First-principles data

When Pt2Mo-type Ni₂V (space group Immm) (+1.5% biaxial strain in the (010) plane) is calculated with PBEsol, the longest distance from Ni to its first shell of neighbours is 2.545 Å and the strain normal to the (010) plane is -1.994 %.
When Ga3P2As (space group P3m1) (+2.25% uniaxial strain along [0001]) is calculated with LDA, the mean transverse strain is -0.394 %.
We ran PBE on CrAgSSe (space group R3m) (at 1.5 GPa) and found that its magnetic moment is 0.75 μB per atom.
We ran LAK on VTiW₂O₈ (space group Cmm2) and found that its density of states within about 0.4 eV of the Fermi level is 0.348 states/eV per atom.
We ran vdW-DF-C09 on a two-dimensional crystal of WSSe (+4% uniaxial strain along a shortest lattice vector) and found that its calculated smallest direct gap is 1.610 eV.
We ran GW (G₀W₀@PBE) on tetragonal perovskite TiBaO₃ and found that its calculated band gap is 3.35 eV. As measured, it has a band gap of 3.15 eV.
We ran PBEsol on ordered Cd₀.₅Zn₀.₅O (space group P6̄m2) and found that its formation energy is -1.12 eV per atom.
When SnCuNi₂ (space group Ama2) (-1.2% biaxial strain in the (001) plane) is calculated with PBEsol, the lattice constant a is 4.189 Å, the lattice constant b is 9.105 Å, the lattice constant c is 5.320 Å, the density is 9.809 g/cm³, the mean distance to the nearest neighbour is 2.528 Å and the shortest distance from Cu to its first shell of neighbours is 2.499 Å.
We ran PBEsol on a two-dimensional crystal of ordered In₀.₅Ga₀.₅Se (+1.2% biaxial strain in its plane) (remark: doubtful) and found that its ionization energy is 5.99 eV.
When CoPdF4 (space group Cmmm) (on the lattice of CoNiF4) is calculated with PBE, the magnetic moment is 0.19 μB per atom.
When GaNi₂As (space group Pmn2₁) (-1% uniaxial strain along [010]) is calculated with LDA, the calculated band gap is 0.00 eV.
When Sc₃YO₆ (space group R3) (+2.4% uniaxial strain along [0001], other dimensions held) is calculated with PBE, the calculated smallest direct gap is 4.294 eV.